DFT results

According to r²SCAN+rVV10 with HSE06 band edges, a BeO(10-10) [P63mc]/MgF2(110) [P42/mnm] junction, lattice match 2 has a valence band lineup (BeO measured from MgF2) of 2.32 eV and a conduction band lineup (BeO measured from MgF2) of 2.29 eV.